DFT results

LaMn₂GeSi in I4mm, +1% biaxial strain parallel to (001); PBEsol; density of states within about 0.2 eV of the Fermi level: 0.636 states/eV per atom; spin polarisation near the Fermi level: -15.97 %; largest spin moment on one atom: 1.907 μB; magnetocrystalline anisotropy (positive for an easy axis): 0.387 meV/atom; magnetocrystalline anisotropy per volume (positive for an easy axis): 3.627 MJ/m³; orbital moment of the most magnetic element: 0.028 μB